Calculated properties

La2Pd2Pt2AgGa3 (I212121) was studied in DFT (PBEsol), where its ΔE_f equals -0.79 eV per atom. NiCu5Al4 (Cm) was studied in r2SCAN meta-GGA, where its DOS within ~0.2 eV of E_F equals 0.278 states/eV per atom. Within HSE06 hybrid DFT, the Ca3H2Pb (110) surface (Cmcm) (20.8-Å-thick slab) is found to have a calculated band gap of 0.44 eV. A neutral Mg vacancy defect in FeLiMgO3 (C2) (supercell size: 36 atoms) was studied in HSE06 hybrid DFT, where its calculated max. energy gap near E_F equals 1.491 eV, its calculated E_LUMO − E_HOMO equals 1.491 eV, its net magnetic moment of the simulation cell (spin only) equals 2 Bohr magnetons and its maximum atom-resolved spin moment equals 4.146 Bohr magnetons. Within HSE06 hybrid DFT, lanthanum aluminum germanide (P6_3/mmc) is found to have a DOS within ~0.4 eV of E_F of 0.314 states/eV per atom. Within HSE06 hybrid DFT, Ga substituting for Sn (site 1 of 3) in PdSn5 (Fmmm) (1 in 20) is found to have a substitutional energy of -0.03 eV. the Ru2SiW (110) surface (P4/mmm) (8.1-Å-thick slab) was studied in r2SCAN meta-GGA, where its calculated band gap equals 0.00 eV. Within DFT-LDA, a neutral H interstitial defect in Ge3Mg4O16Sn3 (P3m1) (26-atom simulation cell, with respect to the elemental phases) (remark: doubtful: it includes the strain energy of another functional's geometry) is found to have a formation energy of 0.36 eV.